With DD-r2SCAN, we obtain for the Si<sub>C</sub>-H<sub>i</sub> associate in cubic diamond (C) (total spin moment of 0 μB in the +1 charge state and 1 μB in the 0 charge state, with a metastable structure in the +1 charge state) (remark: the pair isn't bound at some charges) a mass-weighted displacement ΔQ between the charge states (+1/0) of 2.52 amu^½ Å and a largest displacement of an atom between the charge states (+1/0) of 1.18 Å. With HSE06, we obtain for Al on Si's site next to C on Si's site in α-quartz SiO2 in P3221 (net spin 2 μB at charge +1 and 1 μB at charge 0) a transition level above valence band (+1/0) of 0.47 eV and a transition level below conduction band (+1/0) of 7.35 eV. Calculations on the solution-phase equilibrium [TiO(C<sub>4</sub>H<sub>6</sub>O<sub>6</sub>)(H<sub>2</sub>O)<sub>4</sub>]²⁺ ⇌ [Ti(C<sub>4</sub>H<sub>5</sub>O<sub>6</sub>)(OH)<sub>2</sub>(H<sub>2</sub>O)<sub>2</sub>]⁺ + H⁺ + H<sub>2</sub>O (solvent: water) (ligand, in any protonation state: L-tartrate) with ωB97M-V/SMD//B3LYP-D4 with 12 explicit outer waters (remark: this method missed its lab check; the method's mean absolute error on like measurements is 1.6 log units) yield a pKa at 25 °C of -1.5 and a standard Gibbs energy of reaction at 25 °C of -8.4 kJ/mol. Calculations on the recoil ejection of AlF from the surface of α-Al<sub>2</sub>O<sub>3</sub>(0001), initially bare, with O replaced by 2 F at 5.1 per nm² (outward-normal kick to the whole AlF group incl. shared ligands, 2 Al-O, 2 Al-F and 1 F-Al bonds to the surface, Al 1.70 Å below the highest atom, 1.37 nm² cell, 0 K, one trajectory, 16.07 eV recoil, departing fragment = kicked atoms plus ligands that stayed on them, minus any that broke away) with r2SCAN molecular dynamics yield a force pulling the departing fragment back (at 6.69 fs) of 9.60 eV/Å, a force pulling the departing fragment back (at 14.1 fs) of 8.18 eV/Å, a force pulling the departing fragment back (at 24.62 fs) of 4.97 eV/Å, a force pulling the departing fragment back (at 35.84 fs) of 1.33 eV/Å, a force pulling the departing fragment back (at 49.77 fs) of 0.69 eV/Å and a force pulling the departing fragment back (at 63.32 fs) of -0.18 eV/Å. Calculations on the first transition state in the aqueous cleavage of the Si-O bond of Si(OSi(OH)3)(OH)2-OSi(OH)3 (a cluster model of SiO2) by water (helped by H3PO4) (3 further explicit waters, etchant at 1 mol/L, associative path; at this point: Si-O forms) with B3LYP-D4/C-PCM yield a Si-O distance (bond to the leaving group) of 1.626 Å, a magnitude of the imaginary frequency of 149 cm-1, a Si-O distance (forming bond) of 2.296 Å and an angle between the forming bond and the bond to the leaving group of 81 degrees. With PBEsol ΔSCF on r2SCAN geometries, we obtain for the P<sub>Si</sub>-V<sub>O</sub> associate in HfSiO<sub>4</sub> in No. 141 (charge +1, atom: P with 3 O at 1.60 to 1.61 Å, part of the defect) (remark: such values missed their lab check, which had only other elements) a core-level P 2p binding-energy shift (relative to P on Si's site at charge +1) of -1.71 eV. With LAK on r2SCAN geometries, we obtain for AlAs (F-43m) with Cd replacing 3.12% of the Al atoms (6.8×10²⁰ cm⁻³) (periodic dopants in the neutral charge state, lattice vectors of the r2SCAN-relaxed undoped host, spin-orbit effects omitted) (remark: not checked against measurements) a calculated band gap of the undoped host of 2.167 eV. Calculations on aqueous-phase Si–N bond breaking by HF in silicon nitride modeled by the SiF<sub>3</sub>-N(SiH<sub>3</sub>)<sub>2</sub> cluster (2 additional explicit H₂O, etchant at 1 mol L⁻¹, associative reaction path) with DLPNO-CCSD(T)/CBS//B3LYP-D4 plus ωB97M-V/SMD solvation (remark: this method missed its lab check; no saddle was found, so a constrained structure stands in for it) yield a Gibbs energy of the fourth transition state relative to the separated reactants (Si-N breaks, 25 °C) of 1.4 kJ/mol. Calculations on an O atom (bonded to C, and to 2 La of the surface) of intact adsorbed acetic acid on clean h-La<sub>2</sub>O<sub>3</sub>(0001) surface (adsorption density 0.83 nm⁻²) with r2SCAN ΔSCF on r2SCAN+rVV10 geometries (remark: its lab check passed, but had no case like this; the substrate's O line converged slowly; at best metastable, as a reacted form is lower) yield an initial-state part of the O 1s shift (relative to the substrate's own line) of 0.58 eV. With rev-vdW-DF2//r2SCAN+rVV10, we obtain for the removal of one surface atom as WO2Br2(g) on initially bare monoclinic WO3(001), after adsorbing 3.7 HBr per nm² (1.08 nm² cell) (remark: not checked against measurements; an upper bound) a removal energy (at the easiest site found, with any ligands taken from the surface) of 3.53 eV. Calculations on ruthenium thermal ALD on the Ru(10-15) surface by alternating Ru(Me-amd)2(CO)<sub>2</sub> and O<sub>2</sub> pulses (doses: 10 Pa for 2 s then 100 Pa for 10 s, with 5 s purges, Me-amd: N,N'-dimethylacetamidinate) with a mean-field microkinetic model on RPBE//rev-vdW-DF2 (worse than guessing on published processes) (remark: this model missed its lab check; every site acts as a step edge in the model; the precursor already loosens a ligand as it lands; the model has no sink for the precursor's carbon, so any that stays limits growth; saturation is unsure, as dense layers rebuild the surface; no growth of Ru, with solid RuO2 favoured; that may be false, as this functional puts deposition too far uphill; not yet steady) yield a net Ru growth per cycle (100 °C) of 0.00 atoms/nm². Calculations on a Si dangling bond (backed by three Si, a centre of the Pb family) near the interface of SiO2 on Si0.75Ge0.25(110) strained to Si (0.7 Å into the Si0.75Ge0.25 from interface 2, total charge 0, reaction: Si-H + H′2 → Si-H′ + HH′) with r2SCAN + transition-state theory with a kT/h prefactor (remark: one path at one site in one model; the same calculation in HSE06 missed its lab check) yield a log10 of the zero-point-corrected forward rate per second (at 125 °C) of -16.8, a log10 of the zero-point-corrected forward rate per second (at 400 °C) of -4.4, a log10 of the zero-point-corrected reverse rate per second (at 125 °C) of -16.7 and a log10 of the zero-point-corrected reverse rate per second (at 400 °C) of -4.4. With r2SCAN, we obtain for interstitial Zr at the 90° Shockley partial in Si in No. 227 (Burgers vector 1/6⟨112⟩, line along ⟨110⟩, glide plane (111), core structure: glide set, with the double-period reconstruction, one defect per 15.4 Å of line) (remark: this method missed its lab check) a binding energy to the dislocation (positive if they attract, Fermi level 0.07 eV above the valence band) of 0.96 eV and a binding energy to the dislocation (positive if they attract, Fermi level 0.59 eV above the valence band) of 1.17 eV. Calculations on an In atom (neighbours O at 2.14, 2.19, 2.23 and 2.42 Å; nearest metal Zn at 3.07 Å; 2.22 Å from the defect) with the most spin in its sphere at an O vacancy holding one H (charge 0; as H on metal; the missing O was bonded to 3 In; nearest metals In at 2.1 Å, In at 2.2 Å, In at 2.8 Å, In at 3.5 Å and Zn at 3.6 Å) in amorphous ternary oxide containing indium and zinc in a mole ratio of 1 to 5 with HSE06 on r2SCAN geometries (remark: not checked against measurements; a learned potential made the glass; it may ionize in a larger cell; this method's Ga and In couplings were 30 to 70% too small in two measured radicals; the isotropic part lacks core polarization; this form is never the stable one in HSE06) yield an isotropic ¹¹⁵In hyperfine coupling of 6745 MHz, a principal ¹¹⁵In hyperfine value (smallest in size) of 6660 MHz, a principal ¹¹⁵In hyperfine value (middle in size) of 6664 MHz and a principal ¹¹⁵In hyperfine value (largest in size) of 6912 MHz. With r2SCAN+rVV10, we obtain for layered hexagonal (held flat) GaN with Lu on 33.3% of the cation sites (clamped to the wurtzite phase's (0001) plane at -3% biaxial strain, one quasi-random Ga32Lu16N48 cell) (remark: the same calculation in HSE06 missed its lab check) a calculated band gap (counting any defect levels) of 1.50 eV. With r2SCAN+rVV10, we obtain for a neutral Mg atom on Al's site in clean AlN(11-20) (1.07 nm² cell) (remark: this method missed its lab check) a segregation energy from the fifth atomic layer to the top atomic layer (negative if favourable) of -1.28 eV, a segregation energy from the fifth atomic layer to the second atomic layer (negative if favourable) of -0.30 eV and a segregation energy from the fifth atomic layer to the fourth atomic layer (negative if favourable) of -0.13 eV. Calculations on the S<sub>N</sub>-Zr<sub>Al</sub> associate in wurtzite AlN (charge -1, spin 1/2, about C1 symmetry, nucleus: Al with 3 N at 1.85 to 1.87 Å and 1 S at 2.18 Å, 3.77 Å from the atom with the most spin) with HSE06 (remark: the ground state is unsure; the isotropic part lacks core polarization) yield an isotropic ²⁷Al hyperfine coupling a of 20.7 MHz and an axial ²⁷Al hyperfine coupling b (A∥ = a + 2b) of 1.97 MHz. With r2SCAN+rVV10//rev-vdW-DF2, we obtain for the reaction TiCpCl3* → TiCpCl2* + Cl* on Al-terminated γ-TiAl(110) precovered with 17.5 Al per nm² (1.37 nm² surface supercell) (remark: the same calculation in rev-vdW-DF2 missed its lab check on clean surfaces' barriers; the energy of spin polarization is rev-vdW-DF2's; the slab's lower magnetic state isn't used; it binds differently on the clean surface; the clean surface's value is doubtful) an energy of the transition state less that on the clean surface, both relative to the gas of -0.50 eV. Calculations on vacancy-compensated Hf-doped ZnO in the layered hexagonal phase, kept flat, with 4.17% Hf and 4.17% vacancies per cation site (stress-free, Zn<sub>44</sub>Hf<sub>2</sub>O<sub>48</sub> SQS supercell, one configuration) with HSE06 on r2SCAN+rVV10 geometries (remark: not checked against measurements) yield a highest filled level relative to the wurtzite phase's (aligned at the anions) of -0.28 eV and a lowest empty level relative to the wurtzite phase's (aligned at the anions) of 0.03 eV. Calculations on the reaction Zn(Me-amd)(C<sub>2</sub>H<sub>5</sub>)* → Zn(Me-amd)* + C<sub>2</sub>H<sub>5</sub>* on Co(0001) (Me-amd: N,N'-dimethylacetamidinate) with r2SCAN+rVV10//rev-vdW-DF2 (remark: the same calculation in rev-vdW-DF2 missed its lab check; an earlier saddle may be higher; a reactant or product has no intact minimum) yield an energy of the transition state relative to the gas-phase reactant of -1.44 eV. With PBEsol ΔSCF on r2SCAN geometries, we obtain for the Mg<sub>In</sub>-Sn<sub>In</sub> associate in bixbyite In<sub>2</sub>O<sub>3</sub> (charge 0, on the In site with 6 O at 2.13 to 2.23 Å and the In site with 6 O at 2.18 Å, atom: O with 1 Sn at 2.07 Å, 2 In at 2.15 to 2.23 Å and 1 Mg at 2.30 Å, 2.1 Å from the defect) (remark: such values missed their lab check) a core-level O 1s binding-energy shift (relative to the perfect crystal) of 0.02 eV. Calculations on the Cr<sub>B</sub> defect in cubic BN (spin-polarized, total moment 3 μB at charge state 0 and 4 μB at charge state -1) with DD-r2SCAN (remark: such values missed their lab check) yield a vertical emission energy if radiative (electron capture at charge 0) of 1.37 eV, a vertical photoionization energy (electron release from charge -1) of 2.57 eV, a vertical emission energy if radiative (hole capture at charge -1) of 4.11 eV and a vertical photoionization energy (hole release from charge 0) of 5.31 eV. With rev-vdW-DF2, we obtain for SiH3SiH2 adsorbed on Rh(111) precovered with 1.3 hfac per nm² (1.57 nm² cell, hfac: hexafluoroacetylacetonate) a net Bader charge on the adsorbate of 0.87 e, a work function change on adsorption of -0.35 eV and a highest harmonic wavenumber of the adsorbate of 2184 cm-1. With RPBE, we obtain for a dangling bond of Si3≡Si• type near the Si(001)/HfO<sub>2</sub> interface (0.7 Å into the Si from interface 2, the lower (001) face of Si against HfO2, total charge 0, reaction: Si• + H2O → Si-OH + H) (remark: one path at one site in one model; the bonds that change differ from those named; the released atom ends up bonded, not free; only one step of a longer route, starting from an intermediate; not checked against measurements) a reverse barrier of 1.62 eV. With r2SCAN, we obtain for a Ga atom (with a share of the trapped electrons; neighbours O at 1.84, 1.88 and 1.92 Å; nearest metal Zn at 2.53 Å; 1.54 Å from the defect) at an O vacancy (charge 0; the missing O was bonded to 2 Ga and 2 Zn; nearest metals Ga at 1.5 Å, Zn at 1.5 Å, Ga at 1.9 Å, Zn at 2.9 Å and Ga at 3.5 Å) in amorphous ternary oxide containing gallium and zinc in a mole ratio of 1 to 2 (remark: not checked against measurements; a learned potential made the glass; with the core hole its sign may differ) an initial-state Ga 1s binding-energy shift (relative to its element's mean in the defect-free film) of -0.06 eV and an initial-state Ga 1s binding-energy shift (relative to the same atom without the defect) of 0.09 eV. Calculations on the S<sub>C</sub>-S<sub>C</sub> associate in 4H-SiC (4H polytype, C(h) and C(k) sites, q = +1, S = 1/2, symmetry ~Cs) with HSE06 yield a net spin on all the C atoms of 0.29 electrons, a net spin on all the S atoms of 0.02 electrons and a net spin on all the Si atoms of 0.69 electrons. With HSE06 on r2SCAN geometries, we obtain for a Zn atom (bonded to 5 O; to 4 O without the defect; 3.67 Å from the defect) at interstitial H (charge -1; as H on metal; nearest metals Zn at 1.6 Å, Zn at 1.7 Å, Zn at 2.7 Å, Zn at 2.9 Å and Zn at 3.0 Å) in amorphous Ga-Zn oxide (Ga:Zn = 1:5) (remark: such values missed their lab check; a learned potential made the glass; usually not the lowest form at this charge; includes a lasting rearrangement of the glass; the sign means little, as η is near 1) a quadrupole coupling C_Q of ⁶⁷Zn of 15.9 MHz. With r2SCAN on HSE06 geometries, we obtain for Pd on Sn's site in rutile SnO2 in P42/mnm (charge -1, spin 1/2, about C2h symmetry, nucleus: Sn with 6 O at 2.05 to 2.09 Å, 3.68 Å from the atom with the most spin, mean of 2 alike) (remark: rough, as it's sensitive to the k-mesh; the isotropic part lacks core polarization) an isotropic ¹¹⁹Sn hyperfine coupling a of -34.8 MHz and an axial ¹¹⁹Sn hyperfine coupling b (A∥ = a + 2b) of -1.01 MHz. Calculations on an O atom (bonded to 2 Ga and 1 Zn; 2.67 Å from the defect) at an O vacancy with one H 2.2 Å away (charge -1; as H on metal; the missing O was bonded to 2 Ga and 1 Zn; the metals nearest to the vacant site are Ga at 1.6 Å, Ga at 1.6 Å, Zn at 2.1 Å, Ga at 3.2 Å and Zn at 3.4 Å) in amorphous InGaZnO4 (cooled at 3 K/ps) with HSE06 on r2SCAN geometries (remark: such values missed their lab check; a learned potential made the glass; metals trap two of the electrons, and in HSE06 such forms are almost never as stable as charge +1) yield a quadrupole coupling C_Q of ¹⁷O of 5.31 MHz. Calculations on the Rh<sub>i</sub> defect in monoclinic HfO<sub>2</sub> (net charge +2, spin state S = 1/2, defect symmetry ~Ci) with HSE06 yield a net spin on all the Hf atoms of 0.00 electrons, a net spin on all the O atoms of 0.18 electrons and a net spin on all the Rh atoms of 0.81 electrons. Calculations on a surface Ta atom (bonded to 5 N, and to C of the adsorbate; 0.5 Å below the adsorbate-free surface's top heavy atom) beside intact adsorbed acetone on structurally distorted (100)-oriented cubic TaN with a bare surface (adsorption density 0.65 nm⁻²) with r2SCAN ΔSCF on r2SCAN+rVV10 geometries (remark: its lab check passed, but had no case like this; the thin slab distorts; the surface is metastable, as it has a lower form; the slab is probably too thin, so it may be 0.4 eV off; its calibration, in a metal, may not carry over) yield a core-level Ta 4f7/2 binding energy (from the Fermi level, calibrated to one measured line) of 23.57 eV. Calculations on ferroelectric orthorhombic (Pca2_1) HfO<sub>2</sub> with 3.12% uncompensated oxygen vacancies (per O site) (Hf<sub>32</sub>O<sub>62</sub> supercell in its lowest-energy orientation, clamped to the 0% biaxially strained (111) plane of the polar phase) with HSE06 on r2SCAN+rVV10 geometries (remark: not checked against measurements) yield a calculated band gap (counting any defect levels) of 2.17 eV.